{"formula": "In₄MnS₈Sn", "sg": "R3m", "xc": "DFT-PBEsol", "remark": "not the ground state", "density of electronic states g(E) within roughly 0.4 eV on either side of the Fermi level [states/eV per atom]": 0.315, "electron spin polarization in an energy window around E_F [%]": -53.29, "largest local spin magnetic moment μ_spin [μ_B]": 1.488}
{"formula": "NaCl-type InTe", "case": "point defect Fe_In, 1 in 16", "xc": "DFT (r2SCAN)", "remark": "doubtful: the run may have ended in a false, metastable or unconverged electronic or spin state", "density of electronic states g(E) within roughly 0.4 eV on either side of the Fermi level [states/eV per atom]": 0.454, "electron spin polarization in an energy window around E_F [%]": -13.21, "total spin moment m_s of the cell [μ_B]": 3.146, "largest local spin magnetic moment μ_spin [μ_B]": 3.407}
{"formula": "H₄Na₂Ni", "sg": "I4/mmm", "case": "point defect V_Na (q = 0), 35-atom cell", "xc": "DFT-PBEsol", "density of electronic states g(E) within roughly 0.4 eV on either side of the Fermi level [states/eV per atom]": 0.142}
{"formula": "Ag₄AlIn₃Sr₂", "sg": "P-4m2", "xc": "DFT-PBEsol", "density of electronic states g(E) within roughly 0.4 eV on either side of the Fermi level [states/eV per atom]": 0.497}
{"formula": "PdYZn", "sg": "P31m", "case": "point defect Sc_Y, 1 in 9", "xc": "DFT (r2SCAN)", "density of electronic states g(E) within roughly 0.4 eV on either side of the Fermi level [states/eV per atom]": 0.630}
{"formula": "AsPSc₂", "sg": "R-3m", "case": "point defect N_P, 1 in 13", "xc": "hybrid DFT (HSE06)", "density of electronic states g(E) within roughly 0.4 eV on either side of the Fermi level [states/eV per atom]": 0.094}
{"formula": "Bi₂CuY₆", "sg": "P31m", "case": "point defect In_Bi, 1 in 6", "xc": "DFT (LDA)", "remark": "doubtful: a missing or small moment may come from starting with too little spin, or none", "density of electronic states g(E) within roughly 0.4 eV on either side of the Fermi level [states/eV per atom]": 1.425, "total spin moment m_s of the cell [μ_B]": 0.001, "largest local spin magnetic moment μ_spin [μ_B]": 0.000}
{"formula": "Zr3Se2Te4", "sg": "P-3m1", "case": "neutral Se vacancy, 36-atom cell", "xc": "rVV10", "density of electronic states g(E) within roughly 0.4 eV on either side of the Fermi level [states/eV per atom]": 0.443}
{"formula": "MnNiCu2", "sg": "I4/mmm", "case": "Fe substituting for Mn, 1 in 9", "xc": "r2SCAN+rVV10", "density of electronic states g(E) within roughly 0.4 eV on either side of the Fermi level [states/eV per atom]": 0.419, "electron spin polarization in an energy window around E_F [%]": -24.72, "total spin moment m_s of the cell [μ_B]": 38.71, "largest local spin magnetic moment μ_spin [μ_B]": 3.804}
{"formula": "Hf₄Se₆Te₄Zr", "sg": "P3m1", "case": "point defect Sb_Te (site 2 of 4), 1 in 12", "xc": "HISS", "density of electronic states g(E) within roughly 0.4 eV on either side of the Fermi level [states/eV per atom]": 0.088}
{"formula": "HfN₂Ta", "sg": "P-3m1", "case": "point defect Sn_Hf, 1 in 9", "xc": "DFT-PBEsol", "density of electronic states g(E) within roughly 0.4 eV on either side of the Fermi level [states/eV per atom]": 0.352}
{"formula": "Mg2Al3B10", "sg": "P6/mmm", "case": "Ag substituting for Mg, 12.5% Ag", "xc": "DFT (r2SCAN)", "remark": "doubtful: differences from other cells or methods may come from unequal k-meshes, smearings or other settings", "density of electronic states g(E) within roughly 0.4 eV on either side of the Fermi level [states/eV per atom]": 0.106}
{"formula": "MoN₃Ta₂", "sg": "P-6m2", "case": "point defect As_N (next to 6 Ta), 1 in 12", "xc": "mBEEF", "density of electronic states g(E) within roughly 0.4 eV on either side of the Fermi level [states/eV per atom]": 0.321}
{"formula": "Al₂AsGa₂N₃", "sg": "P1", "case": "point defect Ge_As (next to 1 Al and 3 Ga), 1 in 4", "xc": "DFT-PBEsol", "density of electronic states g(E) within roughly 0.4 eV on either side of the Fermi level [states/eV per atom]": 0.056}
{"formula": "Sn4O3Se3Te2", "sg": "Pm", "xc": "rev-vdW-DF2", "density of electronic states g(E) within roughly 0.4 eV on either side of the Fermi level [states/eV per atom]": 0.232}
{"formula": "Sb₂ScY", "sg": "P-3m1", "xc": "HSEsol", "remark": "doubtful", "density of electronic states g(E) within roughly 0.4 eV on either side of the Fermi level [states/eV per atom]": 0.136}